Simulation summary

| crystal | space group | functional | remark | formation energy from the elements [eV/atom] |
|---|---|---|---|---|
| C₃In₅N | #186 | r2SCAN | - | 0.66 |
| N₃TaZn₂ | #36 | HSE06 | - | -0.58 |
| CuZr2As3 | P-4m2 | PET-OMat-S (machine-learned potential) | - | -0.70 |
| FePt₂Zn | #123 | PET-OMat-S (machine-learned potential) | - | -0.40 |
| B2 CoFe | - | TM | - | -0.11 |
| AlInTe₄Zn | #82 | optB88-vdW | - | -0.44 |
| Cs₃Rb₅S₄ | #6 | LDA | - | -1.15 |
| Mg₂S₄SeZn₃ | #160 | HSE06 | - | -1.18 |
| Ga2Al2N3As | Cmm2 | MS1 | - | -0.53 |
| AgCl₃F₃SnTl | #1 | r2SCAN | - | -1.68 |
| BaAu2O2 | I41/amd | MACE-MPA-0 (machine-learned potential) | - | -1.21 |
| PdPt₂Se₃Te₃ | #146 | vdW-DF-cx | doubtful: it includes the strain energy of another functional's geometry | -0.33 |